Computed values

Calculations on Zr substituting for C at an intrinsic stacking fault (ISF) on (111) in C in Fd-3m, #227 (in the q = 0 charge state) with r²SCAN (VASP) yield a Bader charge of Zr (on the site nearest the fault plane) of 1.9 e, a shortest Zr-C distance (on the site nearest the fault plane) of 1.930 Å, a displacement of Zr off its site (on the site nearest the fault plane) of 0.01 Å, a Bader charge of Zr (far from the fault) of 1.8 e, a shortest Zr-C distance (far from the fault) of 1.886 Å and a displacement of Zr off its site (far from the fault) of 0.45 Å.

With HSE06 on r²SCAN geometries, we obtain for an O atom (bonded to 1 In and 2 Ga; 1.79 Å from the defect) at an O vacancy holding one H (charge +1; as H on metal; the missing O was bonded to 1 In and 2 Ga; nearest metals Ga at 1.6 Å, In at 2.1 Å, Ga at 2.1 Å, In at 3.5 Å and Ga at 3.7 Å) in amorphous indium gallium oxide with an atomic In:Ga ratio of 1:1 (remark: such values missed their lab check; a learned potential made the glass) a quadrupole coupling C_Q of ¹⁷O of 5.96 MHz.

With rev-vdW-DF2//r²SCAN+rVV10, we obtain for the removal of one surface atom as NF3(g) on initially bare HfN(100), after adsorbing 29.4 F per nm² (0.81 nm² cell) (remark: not checked against measurements; a rebuilt layer, which a real surface needn't reach; an upper bound; its electronic state is in doubt; the slab may be too thin) a removal energy (at the easiest site found, with any ligands taken from the surface) of 12.57 eV.

Calculations on the gas-phase conversion of HfI<sub>4</sub> to Hf(SiCl<sub>3</sub>)I<sub>3</sub> via silylation by SiHCl<sub>3</sub> with release of HI with r²SCAN-D4//ωB97X-D3(BJ) (remark: not checked against measurements) yield an activation enthalpy at 298 K (from separated reactants, singlet path) of 179.1 kJ/mol.

With LAK on r²SCAN geometries, we obtain for an In atom (bonded to 6 O; 3.10 Å from the defect) at interstitial H (charge -1; as H on metal; nearest metals In at 1.8 Å, Zn at 2.5 Å, Ga at 2.9 Å, In at 3.1 Å and Ga at 3.1 Å) in amorphous InGaZnO4 (cooled at 3 K/ps) (remark: such values missed their lab check, which had only other elements; a learned potential made the glass; usually not the lowest form at this charge; includes a lasting rearrangement of the glass) a quadrupole coupling C_Q of ¹¹⁵In of -254 MHz.

Calculations on the ligand transfer F* + BF2Cl → Cl* + BF3, which hands Cl to a top Hf atom (originally bonded to 6 F) on HfF<sub>4</sub> (100) (1.52 nm^2 surface supercell) with r²SCAN+rVV10 (remark: not checked against measurements) yield an energy of the most strongly bound state found (relative to the separated reactants) of -1.36 eV and a reaction energy (from the most strongly bound state found to the separated products) of 0.95 eV.

Calculations on polar orthorhombic (Pca21) Hf0.5Zr0.5O2 with Sc on 3.12% of the cation sites and P on 3.12% of the cation sites (stress-free, one quasi-random Hf15Zr15ScPO64 cell, uniform polarization reversal through the tetragonal structure) with r²SCAN (remark: not checked against measurements; the tetragonal structure is distorted) yield a switching barrier of 51.7 meV per formula unit, an energy of the reversed state relative to the start, with the dopants left in place of -2.1 meV per formula unit and a spontaneous polarization (half the charge switched along c) of 45.7 μC/cm².

With HSE06 ΔSCF on r²SCAN+rVV10 geometries, we obtain for a surface Ti atom (bonded to 5 O, and to S of the adsorbate; 1.6 Å below the adsorbate-free surface's top heavy atom) beside intact adsorbed MeSH on hydroxylated (001) face of anatase-phase TiO<sub>2</sub> bearing 4.7 terminal OH groups per square nanometer (coverage 0.78 × 10¹⁴ cm⁻²) (remark: its lab check passed, but had no case like this; the real surface's full reconstruction is left out; its calibration, in a metal, may not carry over; less sure for a transition metal in a compound) a core-level Ti 2p3/2 binding energy (from the vacuum level of the adsorbate-free surface, calibrated to one measured line) of 463.56 eV.